tetragonal Al<sub>4</sub>Ca (#139), V<sub>Al</sub> by DFT (r2SCAN) (remark: not checked against measurements) => migration volume ΔV<sub>m</sub> along [001] -7.9 Å³, Vineyard attempt frequency along c 46 THz, unstable-mode frequency (magnitude) at the saddle point for diffusion along [001] 4.2 THz
orthorhombic lutetium monosilicide (#63), V<sub>Si</sub> by DFT (r2SCAN) (remark: not checked against measurements; a lower path may exist) => migration volume along a 18.7 Å³, harmonic transition state theory (hTST) attempt frequency for jumps along a 11 THz, absolute value of the saddle-point imaginary phonon frequency for diffusion along a 3.0 THz